Formula & System & Method & Remark & Thermochemical threshold energy at 0 K [eV] \\
\hline
gas-phase ion-pair formation e⁻ + TaCl4(dmae) → TaCl3(dmae)⁺ + Cl⁻ + e⁻ & dmae: 2-dimethylaminoethoxo & ωB97M-V//ωB97X-D3(BJ) & not checked against measurements & 6.40 \\
reaction TaOI$_{2}$(g) + e⁻ → TaI$_{2}$(g) + O⁻(g) & - & B2GP-PLYP-D3(BJ)//ωB97X-D3(BJ) & not checked against measurements; a ground state's spin is unsure & 6.96 \\
the gas-phase dissociative electron attachment e⁻ + ZrEtCl → ZrCl⁻ + C2H5 & - & B2GP-PLYP-D3(BJ)//ωB97X-D3(BJ) & not checked against measurements; a ground state's spin is unsure; spin-contaminated & 1.94 \\
gas-phase dissociative ionization e⁻ + MgCp(SH) → Mg(SH)⁺ + Cp + 2 e⁻ & - & r²SCAN-D4//ωB97X-D3(BJ) & not checked against measurements & 10.80 \\
the gas-phase dissociative ionization e⁻ + ZnEt(OiPr) → Zn(OiPr)⁺ + C2H5 + 2 e⁻ & - & r²SCAN-D4//ωB97X-D3(BJ) & not checked against measurements & 10.81 \\
gas-phase dissociative ionization e⁻ + Rh(thd) → Rh + thd⁺ (rearranged) + 2 e⁻ & thd: 2,2,6,6-tetramethyl-3,5-heptanedionato & B2GP-PLYP-D3(BJ)//ωB97X-D3(BJ) & not checked against measurements; a ground state's spin is unsure; an atom's spin-orbit lowering may be too small & 9.36 \\
gas-phase ion-pair formation e⁻ + Mo(allyl)2 → Mo(allyl)⁺ + allyl⁻ + e⁻ & - & ωB97M-V//ωB97X-D3(BJ) & not checked against measurements; a ground state's spin is unsure & 8.60 \\
gas-phase dissociative electron attachment e⁻ + RhMeCl → RhCl⁻ + CH3 & - & ωB97M-V//ωB97X-D3(BJ) & not checked against measurements; spin-contaminated & 0.54 \\
gas-phase DEA reaction YCl$_{3}$(NH$_{3}$) + e⁻ → YCl$_{2}$(NH$_{3}$)⁻ + Cl & - & CCSD(T)//ωB97X-D3(BJ) & not checked against measurements & 4.59 \\
gas-phase dissociative electron attachment e⁻ + Rh(MeCp)2 → Rh(MeCp)⁻ + MeCp & - & r²SCAN-D4//ωB97X-D3(BJ) & not checked against measurements & 3.08 \\
the gas-phase dissociative ionization e⁻ + RuF2(CO)4 → RuF(CO)4⁺ + F + 2 e⁻ & - & PBE0-D3(BJ)//ωB97X-D3(BJ) & not checked against measurements & 11.38 \\
gas-phase DEA reaction MgClBr + e⁻ → MgBr⁻ + Cl & - & r²SCAN-D4//ωB97X-D3(BJ) & not checked against measurements & 3.20 \\
gas-phase dissociative electron attachment e⁻ + SnMe3F → SnMe3⁻ + F & - & PBE0-D3(BJ)//ωB97X-D3(BJ) & not checked against measurements & 3.71 \\
the gas-phase dissociative ionization e⁻ + Sn(acac) → Sn + acac⁺ (rearranged) + 2 e⁻ & acac: acetylacetonato & B2GP-PLYP-D3(BJ)//ωB97X-D3(BJ) & not checked against measurements; an atom's spin-orbit lowering may be too small & 12.04 \\
gas-phase dissociative ionization e⁻ + IrCp(CO)(NMe3) → IrCp(CO) + NMe3⁺ + 2 e⁻ & - & r²SCAN-D4//ωB97X-D3(BJ) & not checked against measurements; a ground state's spin is unsure & 9.08 \\
the gas-phase ion-pair formation e⁻ + Al(OiPr)2 → Al(OiPr)⁺ + OiPr⁻ + e⁻ & - & ωB97M-V//ωB97X-D3(BJ) & not checked against measurements & 9.52 \\
the gas-phase ion-pair formation e⁻ + MoO2EtCl → MoO2Et⁺ + Cl⁻ + e⁻ & - & CCSD(T)//ωB97X-D3(BJ) & not checked against measurements; some of this molecule's thresholds have a large triples correction & 8.95 \\
the gas-phase ion-pair formation e⁻ + GaCl2(NEtMe) → GaCl(NEtMe)⁺ + Cl⁻ + e⁻ & - & PBE0-D3(BJ)//ωB97X-D3(BJ) & not checked against measurements & 7.69 \\
gas-phase DEA channel C$_{7}$F$_{8}$ + e⁻ → C$_{6}$F$_{5}$ + CF$_{3}$⁻ & parent molecule: octafluorotoluene & PBE0-D3(BJ)//ωB97X-D3(BJ) & not checked against measurements & 2.92 \\
the gas-phase dissociative ionization e⁻ + GeH3(vinyl) → GeH2(vinyl) + H⁺ + 2 e⁻ & - & r²SCAN-D4//ωB97X-D3(BJ) & not checked against measurements & 16.97 \\
the gas-phase dissociative electron attachment e⁻ + SnMeF → SnMe⁻ + F & - & B2GP-PLYP-D3(BJ)//ωB97X-D3(BJ) & not checked against measurements & 4.22 \\
EI fragmentation BH + e⁻ → H⁺ + B + 2e⁻ in the gas phase & - & ωB97M-V//ωB97X-D3(BJ) & not checked against measurements & 16.99 \\
the gas-phase dissociative ionization e⁻ + GaMe(NH2) → Ga(NH2) + CH3⁺ + 2 e⁻ & - & B2GP-PLYP-D3(BJ)//ωB97X-D3(BJ) & not checked against measurements & 10.86 \\
NH$_{2}$⁻ formation from gaseous BH(NH$_{2}$)$_{2}$ by electron-induced ion-pair dissociation, leaving BH(NH$_{2}$)⁺ & - & r²SCAN-D4//ωB97X-D3(BJ) & not checked against measurements & 11.79 \\
electron-attachment-induced fragmentation of gaseous P(CF$_{3}$) into CF$_{3}$⁻ and a neutral phosphorus atom & - & ωB97M-V//ωB97X-D3(BJ) & not checked against measurements & 0.89 \\
gas-phase dissociative electron attachment e⁻ + SiH(vinyl) → Si(vinyl) + H⁻ & - & ωB97M-V//ωB97X-D3(BJ) & not checked against measurements & 2.48 \\
the gas-phase dissociative ionization e⁻ + VCl3(NHMe) → VCl3 + NHMe⁺ (rearranged) + 2 e⁻ & - & r²SCAN-D4//ωB97X-D3(BJ) & not checked against measurements & 9.25 \\
the gas-phase dissociative electron attachment e⁻ + WHCl5 → WCl5⁻ + H & - & ωB97M-V//ωB97X-D3(BJ) & not checked against measurements; far from the other functionals & -2.34 \\
gas-phase dissociative ionization e⁻ + Te(OH)(OiPr) → Te(OiPr) + OH⁺ + 2 e⁻ & - & ωB97M-V//ωB97X-D3(BJ) & not checked against measurements & 15.80 \\
the gas-phase dissociative electron attachment e⁻ + TiF → Ti + F⁻ & - & r²SCAN-D4//ωB97X-D3(BJ) & not checked against measurements; a ground state's spin is unsure & 3.28 \\
electron-attachment-induced fragmentation of an isolated (AlF$_{3}$)2 cluster into AlF$_{3}$⁻ and AlF$_{3}$ & - & B2GP-PLYP-D3(BJ)//ωB97X-D3(BJ) & not checked against measurements & 1.18 \\
electron-impact fragmentation of SiH$_{2}$(OH)$_{2}$ gas into the cation SiH(OH)$_{2}$⁺ and the atomic anion H⁻ & - & ωB97M-V//ωB97X-D3(BJ) & not checked against measurements & 10.00 \\